According to r²SCAN+rVV10, the reaction Ru(tmm)(CO)3 → C7H5O3Ru* + H* (by C-H scission; Ru(tmm)(CO)3 = tricarbonyl(trimethylenemethane)ruthenium) at a full inhibitor layer of ethanol (bound by EtOH → C2H5O* + ½ H2; 4.2 per nm²) on bare Pt(111) (1.67 nm² cell) (remark: the reference layer relaxed to a lower form) has a Bader charge of the reacting Pt atom at the transition state of 0.10 e, a Bader charge of the reacting C atom at the transition state of -0.16 e and a Bader charge of the reacting H atom at the transition state of 0.03 e.